First-principles data

compound; space group; method; result
Sc3SiSe2; Immm; r2SCAN; "shear modulus 57.1 GPa; elastic modulus 140 GPa; Poisson's ratio 0.22; crystal density 4.33 g/cc; K 83.6 GPa; A^U 0.40"
Ra2TlSbO6; Fm-3m, cubic; r2SCAN; "interband threshold energy Eib 0.45 eV; fraction of incident sunlight absorbed by an opaque specimen 85 %; visible light transmission (VLT) through a 10 nm film 84 %; avg. Im ε_inter for λ from 800 to 2500 nm 1.8"